First-principles data

transition-state theory on optB88-vdW//r2SCAN+rVV10 predicts that bis(ethylbenzene)molybdenum adsorbed on a full inhibitor layer of (dimethylamino)trimethylsilane (bound by SiMe3(NMe2) + H* → SiC3H9* + C2H7N; 2.7 per nm²), less one molecule per cell, on amorphous Al₂O₃ film surface with an areal OH density of 7.2/nm² (1.11 nm² cell, gas at 10 Pa) (remark: not checked against measurements; crowded by its periodic images; one patch of a glass that a learned potential made; the slab has a lower form; with estimated vibrations) has a log10 of the equilibrium fractional coverage by the intact molecule, ignoring reactions (250 °C) of -3.0.

harmonic transition-state theory on optB88-vdW//rev-vdW-DF2 gives the step in which adsorbed CH₂ and adsorbed O react to give adsorbed CH and adsorbed OH on Mo(111) (remark: the same calculation in rev-vdW-DF2 missed its lab check on barriers) a log10 of the forward rate constant in s⁻¹ (200 °C, per site at unit coverages) of 5.5, a log10 of the forward rate constant in s⁻¹ (300 °C, per site at unit coverages) of 6.7, a log10 of the forward rate constant in s⁻¹ (400 °C, per site at unit coverages) of 7.6 and a log10 of the backward rate constant in s⁻¹ (300 °C, per site at unit coverages) of 8.2.